Formula & Space group & Case & Method & Remark & Result \\
\hline
gaseous cyclopentanone & - & - & binary-encounter-Bethe (BEB) theory on G0W0 levels//ωB97X-D3(BJ) & this method missed its lab check & σ$_{max}$ (total electron-impact ionization) 14.1 Å² \\
O$_{3}$ on an otherwise clean Re(0001) surface & - & molecularly adsorbed at 0.95 per nm² & r2SCAN+rVV10 & at best metastable, as a reacted form is lower in r2SCAN+rVV10 & Bader charge on the adsorbate (net, positive for electron loss) -1.00 e; Φ(with adsorbate) − Φ(without adsorbate) 0.22 eV \\
La_Si point defect close to the interface of amorphous La$_{2}$O$_{3}$ on amorphous SiO$_{2}$ & - & z = 0.6 Å into a-SiO$_{2}$ (z = 0 at interface 1), bonding neighbors: 4 O & r2SCAN & one site in one model; shallow levels aren't counted & stable charge q between the valence and conduction band edges of a-La$_{2}$O$_{3}$ -1 e \\
single Al adatom at a triangular-microfacet step edge (B step) on the (0001) face of Zn & - & - & RPBE & the same calculation in r2SCAN+rVV10 missed its lab check on metal adatoms; the adatom is metastable, as it's lower once it enters or rearranges the surface & E$_{ad}$ at the lower side of the step edge (isolated-atom reference, negative = stable) -2.490 eV \\
the reactant complex of the gas-phase ligand exchange WHF5 + AlH3 → WH2F4 + AlH2F & - & singlet & PW6B95-D3(BJ)//ωB97X-D3(BJ) & not checked against measurements & enthalpy relative to the separated reactants at 298 K -105.7 kJ mol⁻¹ \\
α-quartz GeO$_{2}$ & - & phosphorus replacing germanium neighboring yttrium replacing germanium, charge 0, atom: O with 1 P at 1.49 Å and 1 Y at 2.20 Å, 1.5 Å from the defect & r2SCAN & - & ground-state Bader charge of O -1.51 e; Δq$_{Bader}$(O) relative to the pristine bulk -0.25 e \\
monolayer MoS2, with one top S in 16 missing & - & etch step CH3Cl(g) → CH3 (near the surface, with no covalent bond to it) + Cl (on 3 Mo) (CH3Cl breaking its C-Cl bond), 1.40 nm² cell & r2SCAN+rVV10 & - & scissile Cl–C bond length in the transition structure 2.23 Å; ν$_{imag}$(TS) (lower bound) 267 cm-1 \\
TiTaN$_{2}$ & I4$_{1}$/amd & niobium replacing tantalum, chemically ordered alloy & r2SCAN & - & QTAIM atomic charge q(Nb) 1.62 e; Nb site moment, m(Nb) 0 μ_B; relaxation volume 1.7 Å3; nearest Nb–N separation 2.21 Å \\
product complex (PC) for Ta(CH$_{3}$O)$_{5}$ + HI → Ta(CH$_{3}$O)$_{4}$I + CH$_{3}$OH (protolysis, gas phase) & - & 2S+1 = 1 & r2SCAN-D4//ωB97X-D3(BJ) & not checked against measurements & enthalpy relative to the separated reactants at 298 K -90.7 kJ mol⁻¹ \\
monoclinic HfO2 & P21/c & Lu on Hf's site next to S on O's site, charge +1, on the O site with 3 Hf at 2.04 to 2.14 Å & r2SCAN & such values missed their lab check & O 1s binding energy shift from the defect-free crystal in the initial-state approximation, for one atom 3.2 Å from the defect centre (highest value of 3 site types at this distance) 0.33 eV; initial-state chemical shift of the oxygen 1s binding energy for one atom 3.3 Å from the centre of the defect, referenced to the perfect lattice 0.44 eV; initial-state chemical shift of the oxygen 1s binding energy for one atom 3.4 Å from the centre of the defect, referenced to the perfect lattice 0.16 eV; initial-state chemical shift of the oxygen 1s binding energy for one atom 3.7 Å from the centre of the defect, referenced to the perfect lattice 0.14 eV; initial-state chemical shift of the oxygen 1s binding energy for one atom 3.8 Å from the centre of the defect, referenced to the perfect lattice 0.10 eV; initial-state chemical shift of the oxygen 1s binding energy for one atom 4.2 Å from the centre of the defect, referenced to the perfect lattice 0.33 eV \\
a single Na adatom on monolayer WSe2 & - & - & PBEsol & the same calculation in r2SCAN+rVV10 missed its lab check on barriers & minimum activation energy for surface diffusion by hopping 0.057 eV \\
β-Si$_{3}$N$_{4}$(0001) surface with 6.0 Cl atoms and 6.0 NH groups per nm² & - & etch step (*N)2(*NH)SiCl + H2O(g) → (*N)2SiCl(OH)···*NH2 (H2O adding across the Si-N back bond (to *NH)), in-plane cell area of 1.50 nm² & rev-vdW-DF2//r2SCAN+rVV10 & r2SCAN+rVV10 missed its lab check on barriers & intrinsic activation barrier (referenced to the adsorbed reactants) 1.59 eV; transition state energy E$_{TS}$ referenced to the free reactants 1.44 eV \\
H-terminated Ge(100)-(2×1) (one H per dimer atom) & - & etch step (*Ge)2(*GeH)Ge(NH2) + HF(g) → (*Ge)2GeF(NH2) + *GeH2 (HF breaking the Ge-Ge dimer bond), in-plane cell area of 1.28 nm² & transition-state theory on HSE06-D3(BJ)//r2SCAN+rVV10 with a ωB97M-V cluster correction & r2SCAN+rVV10 missed its lab check on barriers; a higher saddle may lie on the way & log₁₀[r(1 Torr, 250 °C)/s⁻¹] for reaction from the gas phase (r per free site) -5.6; log₁₀[r(1 Torr, 600 °C)/s⁻¹] for reaction from the gas phase (r per free site) -1.9; log₁₀ of the surface reaction rate constant k (s⁻¹) from the adsorbed state at 25 °C -12.7; log₁₀ of the surface reaction rate constant k (s⁻¹) from the adsorbed state at 250 °C -1.5; log₁₀ of the surface reaction rate constant k (s⁻¹) from the adsorbed state at 600 °C 4.6 \\
amorphous In-Ga-O with In:Ga = 3:1 & - & O atom (bonded to 4 In; 2.64 Å from the defect) at an O vacancy holding one H (charge +1; as H on metal; the missing O was bonded to 4 In; nearest metals In at 2.0 Å, In at 2.2 Å, In at 2.4 Å, In at 2.6 Å and In at 3.3 Å) & LAK on r2SCAN geometries & such values missed their lab check; a learned potential made the glass & ¹⁷O C_Q 1.22 MHz \\
transition state of the gas-phase abstraction Ir(Me-amd)(CO)2 + OH → Ir(CH3NC(CH2)NCH3)(CO)2 + H2O & - & doublet path; Me-amd: N,N'-dimethylacetamidinate & ωB97X-D3(BJ) & - & abs(ν$_{imag}$) 1326 cm-1; iridium–oxygen interatomic distance for the additional bond joining the reactants 2.28 Å; Ir–O Mayer BO (additional inter-reactant bond) 0.40; Hirshfeld fragment charge (first reactant) 0.14 e; sum of atomic spin populations over the first reactant 0.83 \\
the aqueous cleavage of the Si-O bond of Si(CH3)(OH)2-OSiH3 (a cluster model of a low-k organosilicate) by HF & - & no further explicit waters, etchant at 1 mol/L, associative path & LC-ωPBE-D3(BJ)/SMD//B3LYP-D4 & this method missed its lab check; the change with temperature is unreliable & log10 of the per-bond transition state theory rate in s⁻¹ at 80 °C in 1 M etchant -2.8 \\
amorphous In-Ga oxide (In:Ga = 1:2) & - & In atom (bonded to 7 O; 3.72 Å from the defect) at interstitial H (charge +1; as a hydroxyl; nearest metals In at 2.5 Å, In at 2.5 Å, In at 2.7 Å, Ga at 2.7 Å and Ga at 2.7 Å) & HSE06 on r2SCAN geometries & such values missed their lab check, which had only other elements; a learned potential made the glass & ¹¹⁵In quadrupolar coupling constant C_Q -119 MHz \\
fluorinated monoclinic ZrO2(-111), with 18.0 F per nm² & - & reaction Zr* + PMe3(g) → Zr(PMe3)* at a top Zr atom (originally bonded to 6 F; already out on the surface, 6.4 Å from its lattice site), in a rebuilt form of the surface, 1.33 nm² cell & RPBE//r2SCAN+rVV10 & not checked against measurements; a state may be metastable; the surface has many rebuilt forms, and lower ones may exist; the surface is metastable, as it has a lower form & ΔE$_{uptake}$ of the ligand -0.29 eV \\
I-doped β-Ga$_{2}$O$_{3}$ (C2/m, 5.56% of O sites substituted, 3.2×10²¹ cm⁻³) & - & neutral-dopant supercell, site adjacent to 3 Ga atoms (1 on tetrahedral sites), cell held at the pristine r2SCAN lattice, spin-orbit coupling omitted & LAK on r2SCAN geometries & not checked against measurements; the mass is rough, as the band is strongly mixed & band velocity at the Fermi surface normalized to the undoped band's (corrected for the dopant array's band folding) 0.90 \\
γ-InSe:Zn (R3m) with 6.25% of In replaced by Zn (1.1 × 10^21 cm^-3) & - & layered bulk, q = 0 dopants in a periodic supercell, site adjacent to 3 Se and 1 In on the −z side of its layer, cell fixed at the host r2SCAN+rVV10 lattice, dopant site 3m, spin-orbit coupling not included & LAK on r2SCAN+rVV10 geometries & not checked against measurements; another form is close in energy, and other methods may prefer it & Ω$_{cell}$ × rms hole–dopant matrix element M$_{kk}$′ for k and k′ 0.37 Å⁻¹ apart at 0.61 eV from the band edge 220 eV Å³ \\
Pt(cod)* → Pt* + cod* on Pt(111) & - & cod: 1,5-cyclooctadiene & harmonic transition-state theory on r2SCAN+rVV10//rev-vdW-DF2 & the same calculation in rev-vdW-DF2 missed its lab check on barriers; a much lower path may exist; DFT didn't follow the whole path & log10(k$_{f}$/s⁻¹) at 200 °C -9.3; log10(k$_{f}$/s⁻¹) at 300 °C -5.7; log10(k$_{f}$/s⁻¹) at 400 °C -3.1; log₁₀(k_−1/s⁻¹), reverse step, per site with θ = 1 for each reacting adsorbate, T = 300 °C 3.1 \\
gaseous SbH2Et & - & name: ethyldihydridoantimony & G0W0@ωB97X-D3(BJ)//ωB97X-D3(BJ) & not checked against measurements & binding energy of occupied level 2 counted down from the HOMO, degenerate levels counted once 10.9 eV; binding energy of occupied level 3 counted down from the HOMO, degenerate levels counted once 11.8 eV; binding energy of occupied level 4 counted down from the HOMO, degenerate levels counted once 12.9 eV; binding energy of occupied level 5 counted down from the HOMO, degenerate levels counted once 13.3 eV; binding energy of occupied level 6 counted down from the HOMO, degenerate levels counted once 14.6 eV; binding energy of occupied level 7 counted down from the HOMO, degenerate levels counted once 15.6 eV \\
NbAl$_{3}$ & I4/mmm & cobalt diffusion by exchange with a vacancy, substitutional on the Al site, paired with V_Al & PBEsol on r2SCAN geometries & not checked against measurements; activation energies built on it missed their lab check & in-plane migration barrier, (001) plane 1.33 eV; upper-bound activation energy for migration in three dimensions 1.48 eV; energy of the highest solute–vacancy exchange transition state above the lowest-energy solute–vacancy pair 1.33 eV \\
Mo & Im-3m & cleavage through a sheet of V on Mo sites in the (100) plane, 2.52 V per nm² or 1 per 4 primitive cells of the plane, neutral cell, cut between atomic planes 1.58 Å apart, with V on the relaxed surface after cleaving & r2SCAN & r2SCAN probably overstates the clean faces' magnetism & WF (of the face with V) 3.68 eV \\
(111)-oriented CaF$_{2}$ surface & - & reaction Ca* + F* + Zn(C2H5)2(g) → Ca(C2H5)* + ZnF(C2H5)(g) at a top Ca atom (originally bonded to 7 F), cell area 1.52 nm² & RPBE//r2SCAN+rVV10 & not checked against measurements & ΔE$_{uptake}$ of the ligand 2.27 eV \\
zinc-blende GaAs & F-43m & interstitial tantalum atom, charge +2, spin 3/2, about Td symmetry, nucleus: Ga with 4 As at 2.37 to 2.54 Å and 1 Ta at 2.68 Å, 2.68 Å from the atom with the most spin, mean of 4 alike & PBEsol on HSE06 geometries & - & Voronoi spin population of the atom 0.066 electrons \\
hydroxyl-covered α-Al$_{2}$O$_{3}$(0001) bearing 5.1 bridging and 5.1 terminal OH per nm² & - & O atom (bonded to C, and to Al of the surface) of intact adsorbed acetylacetone (enol), surface coverage 0.73 nm⁻² & r2SCAN ΔSCF on r2SCAN+rVV10 geometries & not checked against measurements; a bond of the surface opens & O 1s binding energy shift relative to O bonded to C in gas-phase acetylacetone 1.28 eV; initial-state part of the O 1s shift (relative to O bonded to C in gaseous Hacac) 2.17 eV; screening (final-state) part of the O 1s binding-energy shift vs. O bonded to C in gas-phase acetylacetone -0.89 eV \\
Al-site Co in the Σ5 (210)/[001] symmetric tilt GB of NiAl with the CsCl structure & - & solute coverage of 1.36 nm⁻² & PBEsol & the functionals differ on the solute's moment & magnetic moment of the Co solute 1.01 μ_B \\
near-interface oxygen vacancy in a-HfO$_{2}$/a-InGaZnO$_{4}$ & - & at a depth of 2.0 Å in amorphous InGaZnO$_{4}$ from interface 2 & TASK & one site in one model; shallow levels aren't counted; a nearby site is lower; a lower state of another sort isn't counted; a lower structure may be missing & stable charge state at the VBM of amorphous InGaZnO$_{4}$ 2 e; charge state of lowest formation energy at the conduction band minimum of amorphous InGaZnO$_{4}$ 0.00 e \\
amorphous In-Zn oxide (In:Zn = 5:1) & - & O atom (bonded to 2 In and 2 Zn at 2.05 to 2.22 Å), defect-free, quenched sample 4 & HSE06 on r2SCAN geometries & such values missed their lab check; a learned potential made the glass & ¹⁷O C_Q 4.33 MHz \\
rhombohedral BaTiO3 & R3m & N on O's site & DD-RSH-CAM & - & nearest-neighbour distance d$_{NN}$ of N (neighbour: O), charge +2 1.34 Å; off-center displacement of N (charge state +2) 0.23 Å; nearest-neighbour distance d$_{NN}$ of N (neighbour: Ti), charge -1 1.84 Å; off-center displacement of N (charge state -1) 0.09 Å \\
amorphous HfSiO4 & - & reaction Si-O + NH3 → Si-NH2 + H-O of one molecule with one Si-O bond, lowest found in a search over such bonds & PBE0-D3(BJ) on r2SCAN+rVV10 geometries & barely checked against measurements; a learned potential made the glass; probably about 0.2 eV too low, to judge by coupled cluster on molecules; the search is unsure in glasses with a metal; the attacked bond doesn't fully break & ΔE‡ (relative to the separated gas molecule and glass) -0.10 eV \\